{"formula": "MoWNb", "sg": "P3m1", "case": "at p = 6 GPa", "xc": "PET-OMat-S (machine-learned potential)", "volume [Å³/atom]": 16}